Calculated properties

At the RPBE//r²SCAN+rVV10 level, the removal of one surface atom as GaF3(g) on otherwise bare amorphous InGaZnO4 slab carrying 6.0 adsorbed HF per nm² (in-plane supercell area: 1.16 nm2) (remark: not checked against measurements; a rebuilt layer, which a real surface needn't reach; an upper bound; one patch of a glass that a learned potential made) shows a lowest removal energy found among the sites, with any ligands supplied by the surface of 2.61 eV. According to PBEsol on r²SCAN geometries, germanium on an aluminum site at an antiphase domain boundary lying on (112) in NiAl (nickel monoaluminide) [Pm-3m, #221] (one half-crystal displaced by 1/2[11-1] relative to the other) (remark: not checked against measurements) has a segregation energy at the site closest to the fault plane (negative = bound) of -0.230 eV. According to DFT (PBEsol), ZrN in the amorphous state (structure obtained by quenching the liquid) (remark: a learned potential made the glass) has a density of 6.40 g/cm^3 and a volume change from the Fm-3m crystal with as many atoms (uncertain by 0.5 points or more) of 15.6 %. According to scalar-relativistic MP2, a two-atom system of uncharged N and Ne in free space (lowest state found, referenced to the free atoms) (remark: not checked against measurements) has an E_int at R = 2.2 Å of 0.274 eV, an E_int at R = 2.4 Å of 0.116 eV and an E_int at R = 2.6 Å of 0.046 eV. At the r²SCAN+rVV10 level, a gain peak (mostly the rock of CH3 bonded to O) in the infrared difference spectrum (after less before, reacting groups only, field normal to the surface, 20 cm-1 line width) of the step O-H* + Si(nPr)(OMe)3 → O-Si(nPr)(OMe)2* + MeOH on α-cristobalite SiO2(101) surface with 4.9 single silanol groups per nm² (slab model with a cell area of 1.6 nm²) (remark: not checked against measurements; the product may have lower forms) shows an IR intensity increase ΔI per cell, as one line of the same peak height of 2.5 km/mol. At the r²SCAN+rVV10 level, HfO2 with the monoclinic P21/c structure and dual cation substitution by In (6.25%) and Ta (6.25%) (zero pressure, one Hf28In2Ta2O64 SQS) (remark: not checked against measurements) shows an energy referenced to the polar Pca21 structure of -37.2 meV per formula unit. According to r²SCAN+rVV10 on rescaled rev-vdW-DF2 geometries, Ti in place of one Co atom 0.1 Å below the Co/Si-terminated CoSi(100) surface (remark: the same calculation in rev-vdW-DF2 missed its lab check on pure metals; the slab may have a lower magnetic state; the clean slab may be magnetic) has an energy to replace one cobalt atom with titanium, using solid titanium and ferromagnetic solid cobalt as reservoirs of 0.15 eV. At the PBEsol ΔSCF on r²SCAN+rVV10 geometries level, an I atom (in HfI3; bonded to Hf; one of 3 alike) of the adsorbed product of the step Si-H* + HfI4 → Si-HfI3* + HI on Si(100)-(2×1) with the dangling bond of every dimer atom saturated by one H (areal coverage of 0.85 per square nanometer) (remark: its lab check passed, but had no case like this; the product may have lower forms) shows an I 3d5/2 binding energy (referenced to the vacuum level of the adsorbate-free surface, calibrated to one measured line) of 624.99 eV. At the rev-vdW-DF2//r²SCAN+rVV10 level, the reaction [CHO2]* + MoCl5 → Cl* + [CHO2]MoCl4* at a full inhibitor layer of HCOOH (bound by HCOOH → CHO2* + ½ H2; 7.2 per nm²) on clean (110) facet of Mo (1.54 nm² periodic slab model) (remark: not checked against measurements; from a constrained structure, not a true saddle; the constraint may raise the top) shows an ETS relative to the separated reactants of -0.32 eV. According to ωB97M-V//ωB97X-D3(BJ), gas-phase Pt(CO)2 fragmentation yielding Pt(CO) and CO (remark: not checked against measurements) has a D_0 of 1.97 eV. At the CCSD(T)//ωB97X-D3(BJ) level, the gas-phase dissociation SiCl2(C2H4) → SiCl(C2H4) + Cl (remark: not checked against measurements) shows a D_0 of 4.59 eV. At the ωB97X-D3(BJ) level, the transition state of the gas-phase ligand exchange ZnCl2 + SiH2Cl2 → ZnHCl + SiHCl3 (singlet path) shows an absolute frequency of the imaginary mode of 59 cm^-1, a bond length d_Zn–Cl of the additional bond between the two reacting species of 2.55 Å, a Mayer bond order of the extra zinc–chlorine bond connecting the two reactant fragments of 0.31, a bond length d_Zn–Si of the additional bond between the two reacting species of 2.60 Å, a Mayer bond order of the extra zinc–silicon bond connecting the two reactant fragments of 0.23 and a sum of Hirshfeld charges on the atoms of the first reactant of 0.08 e. According to DFT (r2SCAN), a Zn atom (bonded to 4 O; 2.94 Å from the defect) at interstitial H (charge -1; as H on metal; nearest metals Zn at 1.7 Å, Ga at 1.7 Å, Zn at 2.8 Å, Zn at 2.9 Å and Ga at 3.1 Å) in amorphous In-Ga-Zn-O (In:Ga:Zn = 5:1:3) (remark: such values missed their lab check; a learned potential made the glass; usually not the lowest form at this charge; includes a lasting rearrangement of the glass) has a ⁶⁷Zn NMR quadrupolar coupling parameter C_Q of -22.9 MHz and an asymmetry parameter η of the electric field gradient tensor of 0.82. At the r²SCAN-D4//ωB97X-D3(BJ) level, the gas-phase dissociative electron attachment e⁻ + CdH2 → CdH + H⁻ (remark: not checked against measurements) shows an Eth (thermochemical, 0 K) of 2.28 eV. According to DFT (r2SCAN), N on O's site with added H near the interface of amorphous Al2O3 on bixbyite In2O3(001) (7.2 Å into the bixbyite In2O3 from interface 1) (remark: one site in one model; not checked against measurements) has a binding energy (positive if bound) relative to interstitial H 7.3 Å into the bixbyite In2O3 (Fermi level at mid-gap of bixbyite In2O3) of 0.71 eV and a binding energy (positive if bound) relative to interstitial H 7.3 Å into the bixbyite In2O3 (Fermi level at the CBM of bixbyite In2O3) of 1.17 eV. According to PBE0-D3(BJ)//ωB97X-D3(BJ), the gas-phase ion-pair formation e⁻ + SiCl(OSiH3) → Si(OSiH3)⁺ + Cl⁻ + e⁻ (remark: not checked against measurements) has an Eth (thermochemical, 0 K) of 7.46 eV. At the r²SCAN-D4//ωB97X-D3(BJ) level, gaseous Co(O2CH)2 (name: bis(formato)cobalt) (remark: not checked against measurements) shows a VIE of 9.56 eV, an adiabatic IE of 8.78 eV, an EA_v of 0.84 eV, an adiabatic electron affinity (rearranged anion) of 1.54 eV and a vertical detachment energy of the rearranged negative ion of 2.79 eV. At the DFT (r2SCAN) level, a Ga atom (bonded to 4 O; to 6 O without the defect; 3.73 Å from the defect) at an O vacancy (charge +2; the missing O was bonded to 4 In; nearest metals In at 2.1 Å, In at 2.2 Å, In at 2.6 Å, In at 2.9 Å and In at 3.5 Å) in amorphous In-Ga-Zn oxide (In:Ga:Zn = 2:1:1) (remark: not checked against measurements; a learned potential made the glass; without the cell's charged background, about 0.2 eV higher per unit of positive charge; with the core hole its sign may differ) shows an initial-state ΔBE(Ga 1s) vs. the Ga mean in the defect-free film of -0.01 eV and a change in the atom's initial-state Ga 1s binding energy on introducing the defect of 0.12 eV. At the RPBE + transition-state theory with r²SCAN vibrations level, Al3Li [Pm-3m, #221] (off-stoichiometric, +0.2 at.% Al) (remark: the same calculation in r2SCAN missed its lab check on diffusion in compounds; a lower path may exist) shows a diffusion activation energy Q of Li for net transport, not tracer diffusion, at 300 °C of 1.72 eV, a log₁₀ of the Li diffusivity for net mass transport (not the tracer diffusivity) in cm²/s at 100 °C of -22.7, a log₁₀ of the Li diffusivity for net mass transport (not the tracer diffusivity) in cm²/s at 300 °C of -15.0 and a log₁₀ of the Li diffusivity for net mass transport (not the tracer diffusivity) in cm²/s at 400 °C of -12.8. According to r²SCAN+rVV10//rev-vdW-DF2, *CH3CC → *CH2CC + *H over Ru(10-15) (remark: the same calculation in rev-vdW-DF2 missed its lab check) has an activation energy (Ea) relative to the adsorbed reactant state of 0.34 eV. According to LC-ωPBE-D3(BJ)/SMD//B3LYP-D4 with no outer waters, the aqueous equilibrium [Sn(HO2)(OH)3(H2O)2] + H2O2 ⇌ [Sn(HO2)2(OH)2(H2O)2] + H2O (ligand, in any protonation state: peroxide) (remark: not checked against measurements, and ωB97M-V/SMD's mean absolute error on binding constants is 8.1 log units) has a decadic logarithm of Keq at 25 °C of -2.2. According to hybrid DFT (HSE06), a Ca substitutional on Al (Ca_Al) in zinc blende aluminium arsenide [F-43m, #216] (remark: not checked against measurements) has a trap level Et − Ev (+/0) of 0.20 eV, a trap depth Ec − Et (+/0) of 1.89 eV, a trap level Et − Ev (0/-) of 0.44 eV and a trap depth Ec − Et (0/-) of 1.65 eV. At the r²SCAN+rVV10 level, P21/c ZrO2 with 3.12% of the cations replaced by Be, charge-balanced by O vacancies at 1.56% site concentration (in-plane cell vectors of the polar phase's (001) plane scaled by +2% biaxial strain, own orientation of lowest energy, one special quasi-random Zr31BeO63 cell) shows a mean BEC of Be of 2.01 e, a mean BEC of Zr of 5.27 e and a mean BEC of O of -2.62 e. At the transition-state theory on RPBE with r²SCAN+rVV10's prefactor level, a lone copper adatom at an A step on Cu(111) whose edge has tantalum in every second site (remark: the same calculation in r2SCAN+rVV10 missed its lab check on barriers; the added element's arrangement is assumed) shows a periphery-diffusion hopping rate per path along the foot of the step at 25 °C of 1.5e+07 s⁻¹, a periphery-diffusion hopping rate per path along the foot of the step at 100 °C of 1.8e+08 s⁻¹, a periphery-diffusion hopping rate per path along the foot of the step at 250 °C of 3.1e+09 s⁻¹ and a periphery-diffusion hopping rate per path along the foot of the step at 400 °C of 1.5e+10 s⁻¹. At the LAK on r²SCAN geometries level, a Zn atom (bonded to 5 O; 3.35 Å from the defect) at interstitial H (charge -1; as H on metal; nearest metals Zn at 1.7 Å, In at 1.9 Å, In at 2.8 Å, Zn at 3.0 Å and Zn at 3.2 Å) in amorphous In-Ga-Zn-O (In:Ga:Zn = 3:1:2) (remark: such values missed their lab check; a learned potential made the glass; usually not the lowest form at this charge; includes a lasting rearrangement of the glass) shows a ⁶⁷Zn NMR quadrupolar coupling parameter C_Q of 26.4 MHz. At the binary-encounter-Bethe (BEB) theory on Hartree-Fock orbitals with an ωB97M-V threshold level, gaseous ZrHCl (name: chlorohydridozirconium) (remark: not checked against measurements; Hartree-Fock's electronic state may differ from DFT's) shows a ⟨σ_ion v⟩ for Maxwellian electrons at kT_e = 2 eV of 7.7e-16 m³/s, a ⟨σ_ion v⟩ for Maxwellian electrons at kT_e = 3 eV of 4.2e-15 m³/s, a ⟨σ_ion v⟩ for Maxwellian electrons at kT_e = 5 eV of 2e-14 m³/s and a ⟨σ_ion v⟩ for Maxwellian electrons at kT_e = 10 eV of 8.2e-14 m³/s. At the hybrid DFT (HSE06) level, Sb on Si's site in β-Si3N4 [P63/m] (charge 0, spin 1/2, about Cs symmetry, nucleus: Sb with 4 N at 1.99 to 2.03 Å, part of the defect and with the most spin) (remark: this charge is never the stable one) shows a f-projected spin magnetization within the atom's PAW sphere of 0.023 electrons. According to rev-vdW-DF2//r²SCAN+rVV10, the reaction [C2H3O2]* + HfCp2Cl2 → Cl* + [C2H3O2]Hf(C5H5)2Cl* (HfCp2Cl2 = dichlorobis(cyclopentadienyl)hafnium) at a full inhibitor layer of acetic acid (bound by AcOH → C2H3O2* + ½ H2; 7.4 per nm²), less one molecule per cell, on bare W(110) (1.48 nm² cell) (remark: not checked against measurements; a structure isn't fully relaxed; from a constrained structure, not a true saddle; its electronic state is in doubt; the true top may be higher) has an activation barrier from the adsorbed state of 2.20 eV. According to HSE06-D3//r²SCAN+rVV10, tricarbonyl(2,3-dimethylbutadiene)ruthenium adsorbed on Si0.5Ge0.5(100)-(2×1), with one H on each dimer atom (undissociated, 0.82 molecules/nm²) (remark: not checked against measurements; one random arrangement of the alloy) has an electronic adsorption energy ΔE_ads, exothermic negative of -0.71 eV. According to PW6B95-D3(BJ)//ωB97X-D3(BJ), the gas-phase oxidative addition Ir(Me-amd)(CO)2 + H2 → IrH2(Me-amd)(CO)2 (Me-amd: N,N'-dimethylacetamidinate) (remark: the same calculation in ωB97M-V missed its lab check on transition metals' reaction enthalpies) has a H(products) − H(reactants) at 298 K of -8.9 kJ mol⁻¹. According to CCSD(T)//ωB97X-D3(BJ), the gas-phase dissociation SiH3CH2SiH2Me → CH3SiH2CH2SiH2 + H (parent molecule: 1,3-disilabutane) (remark: not checked against measurements) has a D_0 of 3.89 eV. At the transition-state theory on HSE06-D3(BJ)//r²SCAN+rVV10 (no better than guessing on published processes) level, the initial uptake of PCl3 with no inhibitor on bare (100)-oriented Si substrate with p(2×2)-ordered buckled dimers vs. an a-Al2O3 substrate with 7.2 surface OH groups/nm² (gas-phase precursor at a pressure of 10 Pa) (remark: r2SCAN+rVV10 missed its lab check on sticking probabilities; first steps on ideal surfaces, not a film's selectivity; one patch of a glass that a learned potential made; the limits are for a further step that takes 1 s or no time; the slab has a lower form; this approach missed its lab check on selectivity; uptake on Al2O3 may be too low; uptake on bare Si may be too high) shows a lower bound for the base-10 logarithm of the ratio of uptake rates on clean, unterminated Si versus Al2O3 at 400 °C of 0.0, a lower bound for the base-10 logarithm of the ratio of uptake rates on clean, unterminated Si versus Al2O3 at 500 °C of 0.0, a lower bound for the base-10 logarithm of the ratio of uptake rates on clean, unterminated Si versus Al2O3 at 600 °C of 0.0, an upper bound on log₁₀[r_uptake(bare Si)/r_uptake(Al2O3)] at T = 400 °C of 5.6, an upper bound on log₁₀[r_uptake(bare Si)/r_uptake(Al2O3)] at T = 500 °C of 5.4 and an upper bound on log₁₀[r_uptake(bare Si)/r_uptake(Al2O3)] at T = 600 °C of 5.3.